Within r2SCAN+rVV10, NiN$_2$O$_2$F$_4$ (P-1, #2) is found to have a K$_0$ of 29 GPa. Within r2SCAN, TiCr$_4$B$_{10}$ (P-6m2, #187) is found to have an E$_{form}$ of -0.5 eV per atom.